DFT results

B$_5$NP$_2$As$_2$ (#160) by DFT-PBE → density 4.024 g/cm³, mean distance to the nearest neighbour 1.886 Å, lattice constant a 3.204 Å, lattice constant c 38.96 Å, mean distance from the B site to its first shell of neighbours 1.955 Å